Simulation summary

bare Mo(110) facet, reaction ZnEt* → Zn* + Et* (further dissociation; following ZnEt2 → ZnEt* + Et*; the grafted Zn is bonded to three Mo of the surface), cell cross-section 1.12 nm² parallel to the surface by r2SCAN+rVV10 (remark: not checked against measurements) -> energy of the products relative to the reactants -0.48 eV, reaction energy into the product at the optimal site identified -0.63 eV